Simulation summary

Calculations on orthorhombic Be₂CuBS₄ (Pmn2₁) with strained cells' stresses (r²SCAN) yield a longitudinal modulus M passed to AMSET of 200 GPa.
Calculations on Ga(NH3)2F3 (C2/m) with BSE on r²SCAN yield a N K-edge linear dichroism of 8.064 Mb and a Bethe-Salpeter exciton binding energy Eb of the first N 1s absorption peak of 0.4 eV.